Computed values

Within r2SCAN+U, CrVO3 in R3m, #160 is found to have a strain at the best match to SrTiO3(111) that keeps its symmetry of 0.5 %.